Computed values

When a ferroelectric Pca2_1 HfO2(001) film sandwiched between Pd(111) electrodes under short-circuit conditions (8 cation planes thick, fcc Pd strained to fit the film, abrupt single-domain model, polarization counted from cubic fluorite, at the interface that the polarization points toward) is calculated with r²SCAN+rVV10 (remark: not checked against measurements; the electrode is strained by up to 5.3%; an electrode reconstructed), the distance from the film's outermost cations to the electrode's first plane is 2.40 Å, the buckling of the electrode's first plane is 0.05 Å, the Bader charge of the nearer half of the electrode is -2.30 e/nm², the mean Bader charge of the film's outermost O is -1.21 e and the greatest height of the film's O beyond its outermost cations is 0.26 Å. We ran r²SCAN+rVV10 on a short-circuited CoAl(001)/Al0.67Sc0.33N(0001)/CoAl(001) capacitor with a wurtzite film and Co-terminated electrodes (8 cation planes thick, ordered alloy with zigzag chains of the rarer cation, CsCl-type CoAl strained to fit the film, abrupt single-domain model, at the interface that the polarization points away from) (remark: not checked against measurements) and found that its distance from the film's outermost cations to the electrode's first plane is 2.25 Å, its buckling of the electrode's first plane is 0.13 Å, its Bader charge of the nearer half of the electrode is 1.74 e/nm², its mean Bader charge of the film's outermost N is -1.96 e and its greatest height of the film's N beyond its outermost cations is 0.68 Å. When a wurtzite AlN(0001) thin-film capacitor with its top and bottom Ta(110) electrodes shorted together (8 cation planes thick, bcc Ta strained to fit the film, abrupt single-domain model, at the interface that the polarization points away from) is calculated with r²SCAN+rVV10 (remark: not checked against measurements), the distance from the film's outermost cations to the electrode's first plane is 2.66 Å, the buckling of the electrode's first plane is 0.24 Å, the Bader charge of the nearer half of the electrode is 5.19 e/nm², the mean Bader charge of the film's outermost N is -2.24 e and the greatest height of the film's N beyond its outermost cations is 0.72 Å. When a ferroelectric Pca2_1 Hf0.5Zr0.5O2(001) film sandwiched between W(110) electrodes under short-circuit conditions (8 cation planes thick, ordered alloy, bcc W strained to fit the film, abrupt single-domain model, polarization counted from cubic fluorite, with W in place of all the outermost cations and 1 O added for each outermost cation at its top interface, polarized away from the top interface, at the interface that the polarization points toward) is calculated with r²SCAN+rVV10 (remark: not checked against measurements; the film became distorted at an interface), the distance from the film's outermost cations to the electrode's first plane is 2.58 Å, the buckling of the electrode's first plane is 0.34 Å, the Bader charge of the nearer half of the electrode is 0.07 e/nm², the mean Bader charge of the film's outermost O is -1.26 e and the greatest height of the film's O beyond its outermost cations is 0.93 Å. When a P4mm BaTiO3(001) ferroelectric capacitor with SrO-terminated SrIrO3(001) top and bottom electrodes in short circuit (17 cation planes thick, ending in TiO2, cubic perovskite SrIrO3 strained to fit the film, abrupt single-domain model, at the interface that the polarization points toward) is calculated with r²SCAN+rVV10 (remark: not checked against measurements), the distance from the film's outermost cations to the electrode's first plane is 1.87 Å, the buckling of the electrode's first plane is 0.08 Å, the Bader charge of the nearer half of the electrode is 1.15 e/nm², the mean Bader charge of the film's outermost O is -1.31 e and the greatest height of the film's O beyond its outermost cations is -0.08 Å. We ran r²SCAN+rVV10 on a shorted capacitor of tetragonal (P4mm) PbTiO3 (001) between MoO2-ended SrMoO3(001) electrodes (17 cation planes thick, ending in PbO, cubic perovskite SrMoO3 strained to fit the film, abrupt single-domain model, at the interface that the polarization points toward) (remark: not checked against measurements) and found that its distance from the film's outermost cations to the electrode's first plane is 2.11 Å, its buckling of the electrode's first plane is 0.01 Å, its Bader charge of the nearer half of the electrode is -0.73 e/nm², its mean Bader charge of the film's outermost O is -1.23 e and its greatest height of the film's O beyond its outermost cations is 0.01 Å. When a wurtzite Al0.75Y0.25N(0001) thin-film capacitor with its top and bottom Cu(111) electrodes shorted together (8 cation planes thick, ordered alloy with zigzag chains of the rarer cation, fcc Cu strained to fit the film, abrupt single-domain model, at the interface that the polarization points away from) is calculated with r²SCAN+rVV10 (remark: not checked against measurements), the distance from the film's outermost cations to the electrode's first plane is 2.49 Å, the buckling of the electrode's first plane is 0.34 Å, the Bader charge of the nearer half of the electrode is 2.68 e/nm², the mean Bader charge of the film's outermost N is -2.01 e and the greatest height of the film's N beyond its outermost cations is 0.80 Å. We ran r²SCAN+rVV10 on a shorted capacitor of wurtzite GaN (0001) between Si-ended NiSi2(111) electrodes (8 cation planes thick, fluorite-type NiSi2 strained to fit the film, abrupt single-domain model, at the interface that the polarization points away from) (remark: not checked against measurements) and found that its distance from the film's outermost cations to the electrode's first plane is 2.42 Å, its buckling of the electrode's first plane is 0.01 Å, its Bader charge of the nearer half of the electrode is 5.80 e/nm², its mean Bader charge of the film's outermost N is -1.73 e and its greatest height of the film's N beyond its outermost cations is 0.68 Å. When a P4mm PbTiO3(001) ferroelectric capacitor with SrO-terminated SrVO3(001) top and bottom electrodes in short circuit (17 cation planes thick, ending in TiO2, cubic perovskite SrVO3 strained to fit the film, abrupt single-domain model, at the interface that the polarization points away from) is calculated with r²SCAN+rVV10 (remark: not checked against measurements), the distance from the film's outermost cations to the electrode's first plane is 2.12 Å, the buckling of the electrode's first plane is 0.26 Å, the Bader charge of the nearer half of the electrode is 2.71 e/nm², the mean Bader charge of the film's outermost O is -1.29 e and the greatest height of the film's O beyond its outermost cations is 0.28 Å. We ran r²SCAN+rVV10 on the Cu(111)/Pca2_1-ZrO2(111)/Cu(111) junction in short circuit (6 cation planes thick, fcc Cu strained to fit the film, abrupt single-domain model, polarization counted from cubic fluorite, at the interface that the polarization points toward) (remark: not checked against measurements; the electrode is strained by up to 5.3%) and found that its distance from the film's outermost cations to the electrode's first plane is 2.80 Å, its buckling of the electrode's first plane is 0.42 Å, its Bader charge of the nearer half of the electrode is -0.66 e/nm², its mean Bader charge of the film's outermost O is -1.31 e and its greatest height of the film's O beyond its outermost cations is 0.89 Å. We ran r²SCAN+rVV10 on a short-circuited IrO2(101)/GaN(0001)/IrO2(101) capacitor with a wurtzite film and O-terminated electrodes (8 cation planes thick, rutile IrO2 strained to fit the film, single domain, at the interface that the polarization points away from) (remark: not checked against measurements; the electrode is strained by up to 5.6%; an interface reacted) and found that its distance from the film's outermost cations to the electrode's first plane is 1.95 Å, its buckling of the electrode's first plane is 0.49 Å, its Bader charge of the nearer half of the electrode is -0.71 e/nm², its mean Bader charge of the film's outermost N is -1.16 e and its greatest height of the film's N beyond its outermost cations is 0.96 Å. When a P4mm BaTiO3(001) ferroelectric capacitor with SrO-terminated SrRuO3(001) top and bottom electrodes in short circuit (17 cation planes thick, ending in TiO2, cubic perovskite SrRuO3 strained to fit the film, abrupt single-domain model, with Al in place of all the outermost cations at its top interface, polarized toward the top interface, reached by spontaneous reversal from the opposite polarity, at the interface that the polarization points toward) is calculated with r²SCAN+rVV10 (remark: not checked against measurements), the distance from the film's outermost cations to the electrode's first plane is 1.82 Å, the buckling of the electrode's first plane is 0.20 Å, the Bader charge of the nearer half of the electrode is 2.39 e/nm², the mean Bader charge of the film's outermost O is -1.56 e and the greatest height of the film's O beyond its outermost cations is 0.06 Å. We ran r²SCAN+rVV10 on a P4mm PbTiO3(001) ferroelectric capacitor with SrO-terminated SrRuO3(001) top and bottom electrodes in short circuit (17 cation planes thick, ending in TiO2, cubic perovskite SrRuO3 strained to fit the film, abrupt single-domain model, with Hf in place of all the outermost cations at its top interface, polarized away from the top interface, at the interface that the polarization points toward) (remark: not checked against measurements) and found that its distance from the film's outermost cations to the electrode's first plane is 1.94 Å, its buckling of the electrode's first plane is 0.26 Å, its Bader charge of the nearer half of the electrode is 0.03 e/nm², its mean Bader charge of the film's outermost O is -1.29 e and its greatest height of the film's O beyond its outermost cations is -0.18 Å. When a short-circuited metal-insulator-metal stack of Mo(110), monoclinic P21/c HfO2(001) and Mo(110) (8 cation planes thick, clamped to the polar phase's lattice, twofold axis a along the polar phase's long axis, bcc Mo strained to fit the film, abrupt single-domain model, at the wider of its two interfaces) is calculated with r²SCAN+rVV10 (remark: not checked against measurements), the distance from the film's outermost cations to the electrode's first plane is 2.77 Å, the buckling of the electrode's first plane is 0.30 Å, the Bader charge of the nearer half of the electrode is 1.43 e/nm², the mean Bader charge of the film's outermost O is -1.27 e and the greatest height of the film's O beyond its outermost cations is 1.25 Å. When a short-circuited NbN(111)/GaN(0001)/NbN(111) capacitor with a wurtzite film and N-terminated electrodes (8 cation planes thick, rock-salt NbN strained to fit the film, abrupt single-domain model, at the interface that the polarization points away from) is calculated with r²SCAN+rVV10 (remark: not checked against measurements), the distance from the film's outermost cations to the electrode's first plane is 2.44 Å, the buckling of the electrode's first plane is 0.00 Å, the Bader charge of the nearer half of the electrode is 2.70 e/nm², the mean Bader charge of the film's outermost N is -1.50 e and the greatest height of the film's N beyond its outermost cations is 0.64 Å. When a shorted capacitor of wurtzite AlN (0001) between NbO2-ended SrNbO3(001) electrodes (8 cation planes thick, cubic perovskite SrNbO3 strained to fit the film, abrupt single-domain model, at the interface that the polarization points toward) is calculated with r²SCAN+rVV10 (remark: not checked against measurements; the electrode is strained by up to 5.7%; an electrode reconstructed), the distance from the film's outermost cations to the electrode's first plane is 2.35 Å, the buckling of the electrode's first plane is 1.40 Å, the Bader charge of the nearer half of the electrode is -5.67 e/nm², the mean Bader charge of the film's outermost N is -2.39 e and the greatest height of the film's N beyond its outermost cations is -0.52 Å.